First-principles data

Within PBE, Mn6Sr2As5 (I4/mmm, #139) is found to have a net magnetization of 0.00 μB/atom.

Within PBEsol, Cu5Co6Ru3 (P3m1, #156) (+1% uniaxial strain parallel to [0001]) is found to have a net magnetization of 0.55 μB/atom.

Zr3Gd2Ge3 (Amm2, #38) was studied in PBE+U, where its net magnetization equals 1.86 μB/atom.

Within revTPSS, CuVCl2F (C2/m, #12) (external pressure of 3 GPa) is found to have a net magnetization of 0.00 μB/atom.

Within PBE+U, CoNiW2O8 (C2/m) is found to have a net magnetization of 0.42 μB/atom.

Within LDA, Al2Co3Ni3 (P-6m2, #187) (lattice parameters set to Ir3Co3Al2 values) is found to have a net magnetization of 0.53 μB/atom.

Within WC, MnVPAs (P3m1) is found to have a net magnetization of 0.39 μB/atom.

VTiHf2O8 (C2/m, #12) was studied in PBE, where its net magnetization equals 0.08 μB/atom.

SnMoO4 (Cmmm, #65) (+2.4% [010]/[100] shear strain) was studied in PBE, where its net magnetization equals 0.00 μB/atom.

Within PBEsol, RhCo (Pm-3m) (remark: doubtful) is found to have a net magnetization of 1.51 μB/atom.

SnVSe4 (P-3m1, #164) was studied in HSEsol, where its net magnetization equals 0.17 μB/atom.

molysite (ferric chloride) (R-3, #148) (+3% uniaxial strain parallel to [11-20]) was studied in HSEsol (remark: not the ground state), where its net magnetization equals 1.25 μB/atom.

sodium iridate (Na2IrO3) (C2/m, #12) was studied in r2SCAN, where its net magnetization equals 0.17 μB/atom.

CoMnLu (Imma, #74) (lattice parameters set to ScMnCo values) was studied in PBEsol, where its net magnetization equals 0.38 μB/atom.

Measurements on CoCr2O4 (Fd-3m) find a saturation moment per atom of 0.0257 μB (spinel, 4 K). spinel CoCr2O4 (Fd-3m) was studied in rSCAN, where its net magnetization equals 0.43 μB/atom.

Within PBE, CrMgSi (C2, #5) is found to have a net magnetization of 0.19 μB/atom.